rev-vdW-DF2 with spin-orbit coupling predicts that a 6-layer stack of BN in Ab Ca Ab Ca Ab Bc stacking (registry given bottom first, anions in caps) (remark: not checked against measurements) has an energy of the valence band top at K measured from the vacuum level above of -5.805 eV, a contribution of layer 1 from the bottom to the valence band maximum of 0.00 %, a contribution of layer 2 from the bottom to the valence band maximum of 55 %, a contribution of layer 3 from the bottom to the valence band maximum of 0.00 %, a contribution of layer 4 from the bottom to the valence band maximum of 44 % and a contribution of layer 5 from the bottom to the valence band maximum of 0.00 %.
LAK on r2SCAN geometries gives an O atom (bonded to 1 Ga and 2 Zn; 2.55 Å from the defect) at interstitial H (charge +1; as a hydroxyl; nearest metals In at 2.7 Å, In at 2.8 Å, Zn at 2.9 Å, Zn at 2.9 Å and Ga at 3.1 Å) in amorphous indium gallium zinc oxide with an atomic ratio of In:Ga:Zn = 1:1:2 (remark: such values missed their lab check; a learned potential made the glass) a ¹⁷O quadrupole coupling constant (C_Q) of 4.79 MHz.
DFT (PBEsol) gives Re_2 on α-Al₂O₃(0001) with 15.3 μ-OH per nm² (hydroxylated surface) (best structure from the search, no reaction with the substrate) (remark: the same calculation in r2SCAN+rVV10 missed its lab check; may include a change of the surface itself; the flat form isn't level) an energy gain per atom on clustering of isolated adatoms (positive if clustering is favourable) of 2.41 eV, an adatom detachment energy (one atom, final state an isolated adatom) of 4.83 eV, a formation energy per metal atom (reference: bulk metal) of 5.71 eV and an Eb = (E_slab + n E_atom − E_cluster/slab)/n of 3.08 eV.
LAK on r2SCAN geometries predicts that a Ga atom (bonded to 4 O; 2.90 Å from the defect) at interstitial H (charge -1; as H on metal; nearest metals Ga at 1.6 Å, Ga at 2.8 Å, Ga at 2.9 Å, Ga at 3.0 Å and Ga at 3.2 Å) in amorphous Ga2O3 (remark: such values missed their lab check; a learned potential made the glass; usually not the lowest form at this charge) has a ⁷¹Ga C_Q of 33.8 MHz.
r2SCAN+rVV10 gives C on S's site in free-standing monolayer WS2 (2H) under 2% biaxial compression (remark: such values missed their lab check) an E(0/-) - E_VBM of 1.12 eV, an E_CBM - E(0/-) of 0.99 eV, a (0/-1) transition level referenced to vacuum of -4.75 eV, an E(-/2-) - E_VBM of 2.63 eV, an E_CBM - E(-/2-) of -0.53 eV and a (-1/-2) transition level referenced to vacuum of -3.23 eV.
r2SCAN+rVV10 predicts that the ligand transfer O* + Hacac → O-H* + acac*, which hands acac to a top Sc atom (originally bonded to 5 O) on clean Sc₂O₃(111) surface of the bixbyite phase (cell area 1.67 nm²) has a Bader charge of the reacting Sc atom at the transition state of 2.08 e and a Bader charge of the reacting H atom at the transition state of 0.65 e.
HSE06 hybrid DFT predicts that Ti on Hf's site next to Y on Hf's site in monoclinic HfO2 [P21/c] (in its lowest form at each charge) (remark: the pair may not be bound; the supercell may bias an open shell's anisotropy; its two charges lie on unlike sites or axes; not checked against measurements) has a Fermi level above EV at which the stable charge state changes between -2 and -3, for a hydrostatic volume change of -1.5% of 5.640 eV, a Fermi level above EV at which the stable charge state changes between -2 and -3, for a hydrostatic volume change of +1.5% of 5.425 eV, a (-2/-3) charge transition level above the VBM at -2% biaxial strain in the (001) plane of 5.799 eV, a (-2/-3) charge transition level above the VBM at +2% biaxial strain in the (001) plane of 5.266 eV, a (-2/-3) charge transition level above the VBM at -1% strain under uniaxial stress along [100] of 5.612 eV and a (-2/-3) charge transition level above the VBM at +1% strain under uniaxial stress along [100] of 5.440 eV.
HISS predicts that Ti_Hf in ordered Hf₀.₅Zr₀.₅O₂ [Pc, No. 7] (μ_tot(q = -1) = 1 μB, μ_tot(q = -2) = 2 μB) (remark: this method missed its lab check) has an E(-/2-) - E_VBM of 5.65 eV and an E_CBM - E(-/2-) of 0.84 eV.
PBEsol ΔSCF on r2SCAN+rVV10 geometries gives a surface Ta atom (bonded to 5 N, and to N of the adsorbate; 0.3 Å below the adsorbate-free surface's top heavy atom; Ta-N 2.08 to 2.45 Å, Ta-adsorbate N 1.93 Å) beside reacted W(NtBu)2(NMe2)2 (split into C10H24N3W (on N and Ta) and C2H6N (on Ta)) on distorted cubic TaN(100) without adsorbates (surface coverage 0.65 nm⁻²) (remark: its lab check passed, but had no case like this; the thin slab distorts; the surface is metastable, as it has a lower form; the slab is probably too thin, so it may be 0.4 eV off; other products may be lower) a binding energy offset of the tantalum 4f7/2 photoemission peak from the substrate's own peak of 0.43 eV.
r2SCAN+rVV10//rev-vdW-DF2 gives SiH3 adsorbed on Ru/Si-terminated CsCl-type RuSi(110) precovered with 2.1 tmm per nm² (0.97 nm² cell, tmm: trimethylenemethane) (remark: the same calculation in rev-vdW-DF2 missed its lab check on clean surfaces) a formation energy (reference species: SiH₄(g), H₂(g)) of -1.63 eV and a shift in adsorption energy vs. the clean surface (positive if weaker) of -0.18 eV.
r2SCAN meta-GGA gives vacancy-mediated migration of Li in NbC [Fm3̄m, No. 225] (substitutional on the Nb site, paired with V_Nb) a QTAIM (Bader) net atomic charge of Li at the saddle point of 0.86 e, a magnetic moment of Li at the transition state of 0 μ_B, a relaxation volume ΔV_rel at the transition state of 1.5 Å^3, a closest Li-C contact in the saddle-point configuration of 2.03 angstrom and a closest Li-Nb contact in the saddle-point configuration of 2.54 angstrom.
r2SCAN meta-GGA predicts that an In atom (with a share of the trapped electrons; neighbours O at 2.16, 2.17, 2.28 and 2.33 Å; nearest metal In at 2.86 Å; 1.6 Å from the defect) at an O vacancy with one H 2.8 Å away (charge -1; as H on metal; the missing O was bonded to 3 In; the metals nearest to the vacant site are In at 1.6 Å, In at 1.8 Å, In at 2.3 Å, In at 3.2 Å and Ga at 3.6 Å) in amorphous indium gallium zinc oxide with an atomic ratio of In:Ga:Zn = 3:1:1 (remark: such values missed their lab check, which had only other elements; a learned potential made the glass; it may ionize in a larger cell; metals trap two of the electrons, and in HSE06 such forms are almost never as stable as charge +1; the sign means little, as η is near 1) has a ¹¹⁵In C_Q of 161 MHz and a quadrupole asymmetry parameter η of 0.87.
HSE06 hybrid DFT gives the (Sc_Zr–Ge_Zr) defect complex in monoclinic ZrO₂ [P2₁/c, No. 14] (charge 0, spin 1/2, about C1 symmetry, nucleus: O with 1 Ge at 1.86 Å and 1 Zr at 2.17 Å, with the most spin) (remark: a lower, rearranged state exists) a spin-up minus spin-down p occupation in the atom's PAW sphere of 0.476 electrons.
HSE06 hybrid DFT predicts that Rh_Y in rhombohedral YOF has a shortest Rh–O bond length, q = +3 of 1.73 angstrom, an off-centre displacement of the Rh atom at charge +3 of 0.26 angstrom, a shortest Rh–O bond length, q = +2 of 1.81 angstrom, an off-centre displacement of the Rh atom at charge +2 of 0.29 angstrom, a shortest Rh–O bond length, q = +1 of 1.89 angstrom and an off-centre displacement of the Rh atom at charge +1 of 0.27 angstrom.
RPBE at r2SCAN's lattice predicts that the (Hᵢ–Hf_Al) defect complex in rhombohedral perovskite AlLaO₃ (charge +1, C1 symmetry, local vibrational mode: the highest of 4, an asymmetric La-H-La stretch) (remark: may depend on the cell's size and k-points) has a harm. freq. of 1135 cm⁻¹.
BEEF-vdW on rescaled rev-vdW-DF2 geometries gives one Rh atom filling a monovacancy 3.8 Å beneath the Ir(100) surface (remark: the same calculation in rev-vdW-DF2 missed its lab check on pure metals; the real surface reconstructs, unlike this one) a formation energy of substitutional Rh on the Ir site (referenced to the elemental solids) of -0.08 eV.
r2SCAN meta-GGA predicts that Bi_Ga in zinc-blende GaAs [F4̄3m, No. 216] (μ_tot(q = +1) = 1 μB, μ_tot(q = 0) = 0 μB) (remark: such energies were too low in their lab check) has a vertical emission energy for radiative capture of an electron by the defect in charge state +1 of 0.32 eV, an E_abs for electron photoemission to the conduction band from q = 0 (vertical) of 0.51 eV, a vertical emission energy for radiative hole capture at charge state 0 of 0.45 eV and a vertical valence-band-to-defect transition energy, initial charge +1 of 0.64 eV.
HSE06 ΔSCF on r2SCAN+rVV10 geometries predicts that a surface N atom (bonded to 2 Si, and to C of the adsorbate; 0.4 Å below the adsorbate-free surface's top heavy atom) beside intact adsorbed CO2 on bare (0001)-oriented β-Si₃N₄ surface (surface coverage 0.67 nm⁻²) (remark: its lab check passed, but had no case like this; the surface is metastable, as it has a lower form) has a N 1s core ionization energy (relative to the vacuum level of the surface with no adsorbate, calibrated using one experimental peak) of 404.71 eV and a binding energy offset of the nitrogen 1s photoemission peak from the substrate's own peak of 2.05 eV.
PBE0-D3(BJ)/SMD//B3LYP-D4 predicts that the aqueous cleavage of the Si-O bond of Si(OH)₂-O in the ring Si(OH)₂O(SiH₂O)₂ (a cluster model of strained SiO₂) by HF with HCl (3 more waters included explicitly, 1 mol dm⁻³ etchant with its components already associated, proceeds associatively) (remark: this method missed its lab check) has a Δ‡G at 25 °C (greatest increase from the reactants or any preceding local minimum) of 63.0 kJ/mol and a log10 of the per-bond transition state theory rate in s⁻¹ at 25 °C with 1 M preformed etchant complex of 1.8.
r2SCAN+rVV10 gives Cr_Ge in cristobalite-like GeSe₂ [I4̄2d, No. 122] a number of unpaired electrons per defect of charge -3 of 3.
PBEsol ΔSCF on r2SCAN+rVV10 geometries predicts that a Cl atom (bonded to Ge of the surface) of reacted PCl3 (split into Cl2P (on Ge) and Cl (on Ge)) on Ge(100)-p(2×2) (clean, buckled dimers) (surface coverage 0.78 nm⁻²) (remark: not checked against measurements; other products may be lower) has a chemical shift ΔEb of the chlorine 2p3/2 binding energy relative to chlorine bonded to phosphorus in PCl₃ vapour of -3.30 eV.
optB88-vdW//rev-vdW-DF2 gives the elementary step HCOOH* → HCO* + OH* over Rh(211) at a (Cp) precoverage of 1.7 per nm² (A = 1.78 nm²) (remark: the same calculation in rev-vdW-DF2 missed its lab check on clean surfaces' barriers; the search may have missed a lower arrangement of the layer; any barrier to entering the layer is left out) a transition-state energy relative to the gas-phase reactant of -0.42 eV.
r2SCAN-D4//ωB97X-D3(BJ) gives the gas-phase reaction InH₂(CH₃) + H₂ → InH₃ + CH₄ a ΔHr(T = 298 K) of -36.5 kJ/mol.
r2SCAN ΔSCF on HSE06 geometries predicts that an O atom (bonded to 4 La at 2.25 to 3.14 Å; 6.3 Å from the defect's centre; 4.9 Å into the amorphous La2O3 from the other interface) at an O vacancy (charge +1; spin moment 1 μB; 3.5 Å into the amorphous La2O3 from the interface) in a stack of amorphous La2O3 on amorphous HfO2 (remark: atoms' shifts narrowly missed their lab check; one small model of the interface; the mean of any spin-split line) has an O 1s core-level shift (CLS) referenced to the same atom in the defect-free cell of 0.08 eV.